DFT results

Task: estimate the r2SCAN result for a Ga atom (with a share of the trapped electrons; neighbours O at 1.95, 1.97 and 2.03 Å; nearest metal Zn at 2.41 Å; 1.56 Å from the defect) at an O vacancy (charge 0; the missing O was bonded to 2 Ga and 1 Zn; nearest metals Zn at 1.3 Å, Ga at 1.6 Å, Ga at 2.8 Å, Ga at 3.2 Å and Ga at 3.5 Å) in amorphous ternary oxide containing gallium and zinc in a mole ratio of 2 to 1 (remark: not checked against measurements; a learned potential made the glass; includes a lasting rearrangement of the glass; with the core hole its sign may differ).
Answer: Ga 1s BE shift (initial state only) vs. mean Ga BE of the defect-free film 0.35 eV and defect-induced initial-state shift in the Ga 1s binding energy of the same atom -0.34 eV